Simulation summary

Al4As2BaO12 (I4/m, #87) by r2SCAN -> rms atomic displacement of barium per Cartesian direction at 298 K 0.083 Å, rms atomic displacement of aluminum per Cartesian direction at 298 K 0.057 Å, rms atomic displacement of arsenic per Cartesian direction at 298 K 0.049 Å, rms atomic displacement of oxygen per Cartesian direction at 298 K 0.064 Å
IrMgO6Ru (P-31c, #163) by r2SCAN -> rms atomic displacement of magnesium per Cartesian direction at 298 K 0.067 Å, rms atomic displacement of ruthenium per Cartesian direction at 298 K 0.049 Å, rms atomic displacement of iridium per Cartesian direction at 298 K 0.047 Å, rms atomic displacement of oxygen per Cartesian direction at 298 K 0.068 Å
Nb2Ru3Ge2 (R3m) by r2SCAN -> rms atomic displacement of niobium per Cartesian direction at 298 K 0.057 Å, rms atomic displacement of ruthenium per Cartesian direction at 298 K 0.055 Å, rms atomic displacement of germanium per Cartesian direction at 298 K 0.066 Å
B1 holmium monoselenide by r2SCAN -> rms atomic displacement of holmium per Cartesian direction at 298 K 0.099 Å, rms atomic displacement of selenium per Cartesian direction at 298 K 0.085 Å
Al2O6W (P-31m, #162) by r2SCAN -> rms atomic displacement of aluminum per Cartesian direction at 298 K 0.056 Å, rms atomic displacement of tungsten per Cartesian direction at 298 K 0.041 Å, rms atomic displacement of oxygen per Cartesian direction at 298 K 0.059 Å
Mn3Se6Ti (R3, #146) by r2SCAN -> rms atomic displacement of manganese per Cartesian direction at 298 K 0.105 Å, rms atomic displacement of titanium per Cartesian direction at 298 K 0.116 Å, rms atomic displacement of selenium per Cartesian direction at 298 K 0.106 Å
SmCuO2 (R-3m) by r2SCAN -> rms atomic displacement of samarium per Cartesian direction at 298 K 0.098 Å, rms atomic displacement of copper per Cartesian direction at 298 K 0.118 Å, rms atomic displacement of oxygen per Cartesian direction at 298 K 0.094 Å
CaCo2F8Zn (Cmmm, #65) by r2SCAN+U -> rms atomic displacement of calcium per Cartesian direction at 298 K 0.102 Å, rms atomic displacement of zinc per Cartesian direction at 298 K 0.090 Å, rms atomic displacement of cobalt per Cartesian direction at 298 K 0.087 Å, rms atomic displacement of fluorine per Cartesian direction at 298 K 0.124 Å
K2PrCl5 (Pnma) by r2SCAN+rVV10 -> rms atomic displacement of potassium per Cartesian direction at 298 K 0.151 Å, rms atomic displacement of praseodymium per Cartesian direction at 298 K 0.112 Å, rms atomic displacement of chlorine per Cartesian direction at 298 K 0.139 Å
CdGa4P4S (R3m) by r2SCAN -> rms atomic displacement of cadmium per Cartesian direction at 298 K 0.117 Å, rms atomic displacement of gallium per Cartesian direction at 298 K 0.085 Å, rms atomic displacement of phosphorus per Cartesian direction at 298 K 0.081 Å, rms atomic displacement of sulfur per Cartesian direction at 298 K 0.101 Å
NaZnP (P4/nmm) by r2SCAN -> rms atomic displacement of sodium per Cartesian direction at 298 K 0.131 Å, rms atomic displacement of zinc per Cartesian direction at 298 K 0.104 Å, rms atomic displacement of phosphorus per Cartesian direction at 298 K 0.093 Å
EuO6SbSn (P312, #149) by r2SCAN -> rms atomic displacement of europium per Cartesian direction at 298 K 0.072 Å, rms atomic displacement of tin per Cartesian direction at 298 K 0.065 Å, rms atomic displacement of antimony per Cartesian direction at 298 K 0.062 Å, rms atomic displacement of oxygen per Cartesian direction at 298 K 0.083 Å
Ba4O10Sn3 (I4/mmm, #139) by r2SCAN -> rms atomic displacement of barium per Cartesian direction at 298 K 0.076 Å, rms atomic displacement of tin per Cartesian direction at 298 K 0.053 Å, rms atomic displacement of oxygen per Cartesian direction at 298 K 0.091 Å
BLaNNi (P4/nmm, #129) by r2SCAN -> rms atomic displacement of lanthanum per Cartesian direction at 298 K 0.071 Å, rms atomic displacement of nickel per Cartesian direction at 298 K 0.077 Å, rms atomic displacement of boron per Cartesian direction at 298 K 0.089 Å, rms atomic displacement of nitrogen per Cartesian direction at 298 K 0.085 Å
Ca10O24P6S (P-3, #147) by r2SCAN -> rms atomic displacement of calcium per Cartesian direction at 298 K 0.092 Å, rms atomic displacement of phosphorus per Cartesian direction at 298 K 0.074 Å, rms atomic displacement of oxygen per Cartesian direction at 298 K 0.108 Å, rms atomic displacement of sulfur per Cartesian direction at 298 K 0.096 Å
CrB-type tungsten monoboride by r2SCAN -> rms atomic displacement of tungsten per Cartesian direction at 298 K 0.046 Å, rms atomic displacement of boron per Cartesian direction at 298 K 0.062 Å